Q: What does DFT-PBEsol give for trigonal Ni2Pd4Au3In3 (P3m1, #156)?
A: The atomic volume is 15.8 A^3/atom.

Task: estimate the DFT-r2SCAN result for rhombohedral FePt (R-3m, #166).
Answer: N(E) within ~0.2 eV of EF 0.797 states/eV per atom, Fermi-surface average of vF 4.535 10⁵ m/s, degree of spin polarisation around EF -59.83 % and highest spin moment of any atom 3.140 Bohr magnetons
In the lab, FePt (CuAuI type, P4/mmm) shows an ordered moment of 2.8 μB (for Fe, 300 K, ordered, moment parallel to c, neutron diffraction).

Q: What does DFT-r2SCAN give for chalcopyrite AgGaSe2 (I-42d) (+1.12% shear strain between [001] and [110])?
A: The photon energy at which the absorption coefficient reaches 10 μm⁻¹ is 2.268 eV, the reflectance at 589 nm is 27.42 %, the real refractive index (589 nm) is 3.155, the extinction coefficient k at 589 nm is 0.351, the real refractive index (193 nm) is 2.210 and the extinction coefficient k at 193 nm is 1.850.
In the lab, unstrained AgGaSe2 (chalcopyrite, I-42d) shows a refractive index of 2.57.

Task: estimate the DFT-HSE06 result for rhombohedral KRhSe2 (R-3m, #166) (-2% axial strain in the [0001] direction).
Answer: calculated direct band gap 1.931 eV, strain energy 1.835 meV per atom and uniaxial stress (+ tensile, − compressive) -1.248 GPa

Task: estimate the PET-MAD-S 1.6+D3(BJ) (machine-learned potential) result for monoclinic In2Ga4Te5Se (Cm, #8) (biaxially strained by +3% in the (010) plane).
Answer: atomic volume 32.6 A^3/atom

Q: What does MACE-MPA-0 (machine-learned potential) give for orthorhombic TiSiGe (Fdd2, #43) (+3% axial strain in the [100] direction)?
A: The atomic volume is 15.3 A^3/atom.

Q: What does PET-OMat-S (machine-learned potential) give for tetragonal Sc5P4S (I4/mmm, #139)?
A: The ΔHf is -1.61 eV per atom.

Task: estimate the DFT-PBEsol result for monoclinic Ca5MgTe5S (Cm, #8).
Answer: ΔHf -1.57 eV per atom

Q: What does TASK give for tetragonal La2OS2 (P4/nmm, #129)?
A: The effective mass of electrons is 0.51 m_e.

Q: What does rVV10 give for triclinic C32H22CuN8O4S4 (P1, #1) (remark: doubtful)?
A: The harmonic average of the effective mass of holes over crystal directions is 3.155 m_e.

Q: What does DFT-HSE06 give for InScN2 (P-6m2)?
A: The calculated E_gap is 1.23 eV.

Task: estimate the rev-vdW-DF2 result for monoclinic Ge2ZnO2Cl2 (C2/m, #12).
Answer: atomic volume 17.6 A^3/atom

Task: estimate the HSE06+BSE result for tetragonal LiAlO2 (I-42d, #122) (I-4 atomic arrangement).
Answer: refractive index at 589 nm including excitonic effects 1.727
Experimentally, LiAlO2 (phase not stated) has a refractive index of 1.606 (at 589 nm, along c).

Task: estimate the DFT-PBEsol result for trigonal ordered Cs1.5Rb1.5Bi (P3m1, #156) (+1.6% biaxial strain in (0001), no Poisson relaxation).
Answer: N(E) within ~0.2 eV of EF 0.674 states/eV per atom, strain energy 1.901 meV per atom and average in-plane normal stress (+ tensile, − compressive) 0.366 GPa

Q: What does vdW-DF give for tetragonal LaZr2Ru2 (I4/mmm, #139) (remark: doubtful: it includes the strain energy of another functional's geometry)?
A: The ΔHf is -0.42 eV per atom.

Task: estimate the PET-MAD-S 1.6 (machine-learned potential) result for monoclinic CaSb4 (P21/c, #14).
Answer: G_Hill 12.15 GPa, VRH Young's modulus 32.15 GPa, Poisson's ratio νH in the Hill approximation 0.323, longitudinal acoustic velocity (polycrystalline average) 3.092 km s⁻¹, transverse acoustic velocity vT in polycrystalline form 1.582 km s⁻¹ and Debye temperature (elastic) 159.7 K

Q: What does rSCAN give for cubic SnTe2 (Fd-3m, #227)?
A: The N(E) within ~0.4 eV of EF is 0.580 states/eV per atom.

Q: What does DFT-HSE06 give for Ti2Pd2GaSb (Ama2) (at 2.5 GPa)?
A: The calculated E_gap is 0.89 eV.

Q: What does DFT (LDA) give for tetragonal Rb2CaMgSb2 (P-4m2, #115) (cell parameters taken from Rb2CaMgBi2) (remark: doubtful)?
A: The harmonic average of the effective mass of holes over crystal directions is 0.825 m_e.

Task: estimate the DFT-PBEsol result for rhombohedral B7As3Sb4 (R3, #146) (biaxially strained by -2.4% in the (0001) plane).
Answer: effective mass of electrons 0.32 m_e

Q: What does OFR2 give for BaSrCaRuO6 (F-43m) (remark: not the ground state)?
A: The ΔHf is -2.29 eV per atom.

Task: estimate the DFT-PBEsol result for TaFe6Ga (P4/mmm) (+3% uniaxial strain along [001]).
Answer: mean strain normal to the load axis -1.083 %

Q: What does DFT-HSE06 give for monoclinic Sc4SnSbTe2 (P2/m, #10)?
A: The ΔHf is -1.14 eV per atom.

Q: What does DFT-PBEsol give for cubic LaCu5 (F-43m, #216)?
A: The atomic volume is 14.8 A^3/atom.